{"compound": "MgAl2O4 spinel", "space_group": "Fd-3m", "system": "P incorporated on the O sublattice (P(O))", "method": "DD-RSH-CAM", "P–Al nearest-neighbour bond length for charge -1 [Å]": 2.22, "displacement of P from the lattice site in charge state -1 [Å]": 0.38}